[rev-vdW-DF2] HfO₂ (amorphous, surface OH: 6.7 nm⁻²), band of the O-H stretch of hydrogen-bonded OH bonded to two Hf (the lower in wavenumber of 2 such; one mode per cell) at the reacting site after the step O-HfCl3* + H2O → O-HfCl2(OH)* + HCl (earlier: HfCl4 binds at O-H and loses Cl as HCl), in-plane cell area of 1.2 nm² (remark: one small patch, and a learned potential made the glass; the product may have lower forms): mean length of the bonds involved in the stretch = 1.036 Å
[HSE] diamond-cubic Ge [Fd-3m], Si on Ge's site next to interstitial H, net spin 0 μB at charge +1 and 1 μB at charge 0 (remark: one charge is never the lowest (negative U)): charge-state transition level (0/+1) referenced to the VBM = 0.67 eV, donor ionization energy (0/+1) = 0.12 eV